Simulation summary

- AgAl4 (space group R-3m): r2SCAN elastic constant (C11) 152 GPa, elastic constant (C12) 74.1 GPa, elastic constant (C13) 67.9 GPa, elastic constant (C33) 160 GPa, elastic constant (C44) 46.7 GPa, elastic constant (C14) -5.5 GPa
- cubic LiMoRuGa (space group F-43m): HSE06 calculated band gap 0.00 eV
- orthorhombic Sr2Fe3O3Se2 (space group Pbam): r2SCAN bulk modulus 84 GPa
- monoclinic Na4NiI6F (space group Cm): r2SCAN+U+rVV10 electrons per atom (filled shells, Ni 3d) 8.4, band centre from the valence band top (filled shells, Ni 3d) -3.70 eV, electrons per atom (filled shells, I 5p) 5.5, band centre from the valence band top (filled shells, I 5p) -1.49 eV, electrons per atom (filled shells, F 2p) 5.8, band centre from the valence band top (filled shells, F 2p) -3.38 eV
- Sc2GeP (space group Cmcm): r2SCAN nearest neighbours (Sc–P) 2.53 Å, nearest neighbours (Ge–Ge) 2.63 Å
- KAgUCl6 (space group P-31c): r2SCAN+U energy above hull 2 meV/atom, density 3.47 g/cm³
- tetragonal Pt12Ga3Sb (space group P4/mmm): r2SCAN colour CIELAB (L*) 83, colour CIELAB (a*) 0.00, colour CIELAB (b*) 0.00, colour CIELAB (C*) 0.00
- YScAg2 (space group P4/mmm): r2SCAN elastic constant (C11) 107 GPa, elastic constant (C12) 61.5 GPa, elastic constant (C13) 66.1 GPa, elastic constant (C33) 115 GPa, elastic constant (C44) 35.6 GPa, elastic constant (C66) 39.3 GPa